Simulation summary

* bare Ir(111), C atom (bonded to H and 2 C; one of 4 alike) of intact adsorbed MgCp2, coverage 0.98 per nm²: RPBE ΔSCF on r2SCAN+rVV10 geometries (remark: not checked against measurements; partly dissociated, with a bond stretched by over 18%) core-level C 1s binding-energy shift (relative to C bonded to H, 2 C and Mg in gaseous MgCp2, after adding the adsorbate-free surface's work function) -0.73 eV
* the reaction Co(PF3)4* → Co(PF3)3* + PF3* on Al/Co-terminated CoAl(110): harmonic transition-state theory on r2SCAN+rVV10//rev-vdW-DF2 (remark: the same calculation in rev-vdW-DF2 missed its lab check on barriers; the energy of spin polarization is rev-vdW-DF2's; the slab's lower magnetic state isn't used) log10(k_1/s⁻¹), forward step, T = 200 °C 9.3, log10(k_1/s⁻¹), forward step, T = 300 °C 10.0, log10(k_1/s⁻¹), forward step, T = 400 °C 10.5, common logarithm of the rate constant of the back reaction in s⁻¹ per site, at 300 °C and unit coverages -4.4
* aqueous Si-N scission with H3PO4 as the etching species (Si(NH2)3-NHBH2 cluster for SiBN), 3 further explicit waters, etchant at 1 mol/L, associative path: ωB97M-V/C-PCM//B3LYP-D4 (remark: this method missed its lab check) Gibbs energy ΔG of the post-reactive complex relative to the reactants at infinite separation (25 °C) -39.2 kJ/mol
* isolated neutral Ar–W diatomic system, lowest electronic state found, relative to the separate atoms: scalar-relativistic ωB97M-V (remark: not checked against measurements) potential energy of interaction with the atoms 0.3 Å apart 7718.3 eV, potential energy of interaction with the atoms 0.35 Å apart 5158.5 eV, potential energy of interaction with the atoms 0.4 Å apart 3561.2 eV, potential energy of interaction with the atoms 0.45 Å apart 2502.3 eV, potential energy of interaction with the atoms 0.5 Å apart 1794.5 eV, potential energy of interaction with the atoms 0.6 Å apart 990.5 eV
* amorphous InGaZnO4 of low density (5.24 g/cm³), O atom (bonded to 1 In, 1 Ga and 1 Zn; 3.34 Å from the defect) at interstitial H (charge -1; as a hydroxyl; nearest metals Zn at 2.5 Å, In at 2.7 Å, Zn at 2.7 Å, Ga at 3.0 Å and Zn at 3.2 Å): LAK on r2SCAN geometries (remark: such values missed their lab check; a learned potential made the glass; metals trap two of the electrons, and in HSE06 such forms are almost never as stable as charge +1; includes a lasting rearrangement of the glass) NQCC C_Q for ¹⁷O -5.37 MHz
* MgO(100) (clean surface), etch step NF3(g) → F (on 1 Mg) + NF2 (on 3 Mg and 1 O) (NF3 breaking its N-F bond), 1.41 nm² cell: transition-state theory on RPBE//r2SCAN+rVV10 (remark: not checked against measurements) log10 of the rate of passage through the TS in s⁻¹ per free site from the gas-phase reactant at 1 Torr and 25 °C -19.1, log10 of the rate of passage through the TS in s⁻¹ per free site from the gas-phase reactant at 1 Torr and 250 °C -9.9, log10 of the rate of passage through the TS in s⁻¹ per free site from the gas-phase reactant at 1 Torr and 600 °C -4.8
* beta-trisilicon tetranitride, V_N defect, on the N site with 3 Si neighbours at a mean 1.74 Å, net spin 0 μB at charge -1 and 1 μB at charge -2, in a metastable form at charge -2: r²SCAN (remark: such values missed their lab check) lattice relaxation energy in charge state -1, starting from the relaxed structure of charge state -2 0.85 eV, Huang–Rhys factor S for relaxation in charge state -1 from the geometry of charge state -2 13, effective harmonic phonon energy of the q = -1 potential energy curve in the -1/-2 configuration coordinate diagram 59 meV, lattice relaxation energy in charge state -2, starting from the relaxed structure of charge state -1 0.77 eV, Huang–Rhys factor S for relaxation in charge state -2 from the geometry of charge state -1 12, effective harmonic phonon energy of the q = -2 potential energy curve in the -1/-2 configuration coordinate diagram 57 meV
* the gas-phase dissociative electron attachment e⁻ + IrCl(OH) → Ir(OH)⁻ + Cl: PBE0-D3(BJ)//ωB97X-D3(BJ) (remark: not checked against measurements; a ground state's spin is unsure) thermodynamic threshold (T = 0 K) 2.84 eV